Simulation summary

According to DFT-PBEsol, tetragonal AgB in #139 has a volume of 13.9 Å³ per atom.
According to vdW-DF, RhCu2Al in P4/mmm has a volume of 13.6 Å³ per atom.
According to PET-MAD-S 1.6 (machine-learned potential), tetragonal SnCuAu2Sr in #119 has a volume of 22.4 Å³ per atom.
According to DFT-r2SCAN, GaAl3PSb3 in R3m has a volume of 27.1 Å³ per atom.